Q: What does DFT (r2SCAN) give for Fe_Hf in monoclinic HfO2 (No. 14) (μ_tot(q = +2) = 6 μB, μ_tot(q = +1) = 5 μB) (remark: the same atoms are lower as another defect; the spin is unsure; one charge would lose its carrier to a band; such values missed their lab check)?
A: The effective phonon frequency ħΩ for charge state +2 in the +2/+1 configuration coordinate diagram is 22 meV, the relaxation energy in charge state +1, from the equilibrium geometry of charge state +2 is 0.69 eV, the electron–phonon coupling strength (Huang–Rhys factor) in charge state +1, from the geometry of charge state +2 is 17, the effective phonon frequency ħΩ for charge state +1 in the +2/+1 configuration coordinate diagram is 29 meV and the free-to-bound emission linewidth at 0 K (electron capture in charge state +2) is 0.41 eV.

Q: What does transition-state theory on r2SCAN+rVV10 give for the reaction O-H* + RuCp2 → O-Ru(C5H5)* + CpH (RuCp2 = bis(cyclopentadienyl)ruthenium) at a full inhibitor layer of trimethoxy(propyl)silane (bound by Si(nPr)(OMe)3 + H* → SiC5H13O2* + CH4O; 2.8 per nm²), less one molecule per cell, on amorphous SiO2 surface bearing 4.1 OH groups per nm² (1.45 nm² surface unit cell, gas-phase pressure of 10 Pa) (remark: not checked against measurements; one patch of a glass that a learned potential made; the slab has a lower form; with estimated vibrations)?
A: The log10 k in s⁻¹ for the product desorption step at 250 °C is 9.1 and the log10 of the reaction probability per impingement at T = 250 °C is -22.2.

Q: What does r2SCAN+rVV10//rev-vdW-DF2 give for the reaction Ru(chd)(CO)2* → Ru(CO)2* + chd* on Ru(10-15) (chd: 1,3-cyclohexadiene) (remark: the same calculation in rev-vdW-DF2 missed its lab check; the barrier may be far too high, as the path may not begin at the reactant's lowest pose)?
A: The E_TS − E_IS, with the adsorbed reactant as initial state is 0.97 eV.

Q: What does DFT (r2SCAN) give for Sn4NiLu (No. 65) (r²SCAN geometry, a < c < b setting)?
A: The Sharvin conductance per unit area through the (001) plane is 0.415 ×10¹⁵ S/m², the Sharvin conductance per unit area through the (100) plane is 0.486 ×10¹⁵ S/m², the Sharvin conductance per unit area through the (010) plane is 0.183 ×10¹⁵ S/m², the Sharvin conductance per unit area through the (110) plane is 0.482 ×10¹⁵ S/m², the Sharvin conductance per unit area through the (101) plane is 0.442 ×10¹⁵ S/m² and the Sharvin conductance per unit area through the (011) plane is 0.411 ×10¹⁵ S/m².

Q: What does hybrid DFT (HSE06) give for the V_O–Mg_Al center in α-Al2O3 (charge 0, spin 1/2, about C1 symmetry, nucleus: O with 4 Al at 1.87 to 1.98 Å, 3.26 Å from the atom with the most spin)?
A: The a_iso(¹⁷O) is -31.0 MHz, the ¹⁷O axial hyperfine parameter b with A∥ = a + 2b is -5.51 MHz, the eQV_zz/h at the ¹⁷O nucleus is 2.54 MHz, the asymmetry parameter η is 0.37, the spin-up minus spin-down electron count in the atom's Voronoi cell is 0.046 electrons and the spin-up minus spin-down s occupation in the atom's PAW sphere is 0.004 electrons.

Q: What does a collision-limit estimate on ωB97M-V//PBE0-D3(BJ) give for the gas-phase reaction SnEt2 → SnEt + Et (remark: not checked against measurements)?
A: The log10 of an upper bound on the high-pressure rate constant in s⁻¹ at 200 °C is -3.7, the log10 of an upper bound on the high-pressure rate constant in s⁻¹ at 300 °C is 0.4 and the log10 of an upper bound on the high-pressure rate constant in s⁻¹ at 400 °C is 3.3.

Task: estimate the r2SCAN+rVV10 result for HfCp2Me2 adsorbed on β-Si3N4(0001) with 6.0 F and 6.0 NH per nm² (coverage 0.67 × 10¹⁴ cm⁻², molecular state) (remark: not checked against measurements; at best metastable, as a reacted form is lower in r2SCAN+rVV10).
Answer: binding energy to the surface (negative if bound) -0.60 eV

Task: estimate the RPBE//rev-vdW-DF2 result for CNH2* → CNH* + H* on Mo(111).
Answer: E_TS − E_IS, with the adsorbed reactant as initial state 0.97 eV

Q: What does r2SCAN + a Boltzmann size-effect model give for ZrSi2 (No. 63) ((100) single crystal, in-plane transport perpendicular to [001], fully diffuse surface scattering (p = 0)) (remark: not checked against measurements; its bulk resistivity comes from a calculation that missed its lab check)?
A: The thin-film resistivity at 295 K and 5 nm thickness is 71.6 μΩ-cm, the thin-film resistivity at 295 K and 10 nm thickness is 53.7 μΩ-cm and the thin-film resistivity at 295 K and 20 nm thickness is 43.7 μΩ-cm.

Task: estimate the HSE06 on r2SCAN geometries result for an In atom (bonded to 5 O; to 6 O without the defect; 3.43 Å from the defect) (the higher in coupling of 2 such) at interstitial H (charge -1; as a hydroxyl; nearest metals Zn at 2.4 Å, Zn at 2.4 Å, Zn at 2.4 Å, Zn at 2.9 Å and Zn at 3.0 Å) in am-InGaZnO4 (remark: such values missed their lab check, which had only other elements; a learned potential made the glass; metals trap two of the electrons, and in HSE06 such forms are almost never as stable as charge +1; includes a lasting rearrangement of the glass).
Answer: quadrupole coupling constant C_Q of ¹¹⁵In 287 MHz

Task: estimate the DD-PBE0 on HSE06 geometries result for the V_C–V_C center in cubic diamond (C) (charge +1, spin 1/2, about Cs symmetry, nucleus: C with 4 C at 1.54 to 1.56 Å, 4.4 Å from the atom with the most spin) (remark: may be spin-contaminated).
Answer: carbon-13 contact hyperfine coupling -12.6 MHz, axial component b of the carbon-13 hyperfine tensor (A∥ = a + 2b) -2.19 MHz and spin-up minus spin-down electron count in the atom's Voronoi cell -0.018 electrons

Task: estimate the r2SCAN+rVV10 result for P21/c-phase ZrO2 with 12.5% of the cation sites taken by Y and 6.25% of the anion sites taken by F (zero pressure, one Zr28Y4O60F4 SQS).
Answer: average Bader charge per Y atom 2.26 e, average Bader charge per Zr atom 2.68 e, average Bader charge per O atom -1.35 e and average Bader charge per F atom -0.81 e

Task: estimate the RPBE//r2SCAN+rVV10 result for the reaction SiCl3* + H* → SiCl2* + HCl(g) (elimination from an adsorbed fragment; the group's Cl leaves with the other site's H) at neighbouring atoms of two dimers in one row (Si-SiCl3 and Si-H) on otherwise H-passivated Si(001)-2×1 surface (cell cross-section 2.36 nm² parallel to the surface) (remark: not checked against measurements; a lower path may exist; the path's product lies well above the lowest).
Answer: activation energy of the reverse reaction starting from the adsorbed products -0.04 eV and overall reaction barrier, maximum energy rise from any state to a subsequent state, including product desorption 3.08 eV

Task: estimate the r2SCAN with HSE06 band edges result for Mo_i in hexagonal La2O3 (No. 164) (dopant-favourable growth limit, μ_Mo − μ_Mo(elemental) = 0 eV) (remark: a lower state may be missing; not checked against measurements).
Answer: formation energy at the VBM for charge state +3 -4.99 eV, formation energy at the VBM for charge state +2 -2.02 eV, formation energy at the VBM for charge state +1 0.99 eV, formation energy at the VBM for charge state 0 4.93 eV and E_form (E_F at midgap) 2.94 eV

Q: What does r2SCAN ΔSCF give for a Zn atom (with a share of the trapped electrons; neighbours O at 1.95, 2.02 and 2.27 Å; nearest metal In at 2.60 Å; 3.53 Å from the defect) at interstitial H (charge -1; as a hydroxyl; nearest metals Zn at 2.4 Å, Zn at 2.5 Å, Zn at 2.6 Å, Ga at 2.6 Å and Zn at 3.0 Å) in non-crystalline In–Ga–Zn oxide with [In]:[Ga]:[Zn] = 1:3:6 (remark: not checked against measurements; a learned potential made the glass; metals trap two of the electrons, and in HSE06 such forms are almost never as stable as charge +1; includes a lasting rearrangement of the glass; without the cell's charged background, about 0.2 eV higher per unit of positive charge)?
A: The XPS chemical shift ΔE_b of the Zn 2p level relative to its mean in the defect-free film is -0.03 eV.

Q: What does HSE06-D3//r2SCAN+rVV10 give for O3 adsorbed at the bare (111) facet of Cu2O (coverage 0.81 × 10¹⁴ cm⁻², molecular state) (remark: the gap nearly closes, so it's sensitive to the cell and method; distant slab atoms move, so it may depend on the cell's size; the surface is metastable, as it has a lower form)?
A: The binding energy to the surface (negative if bound) is -1.27 eV.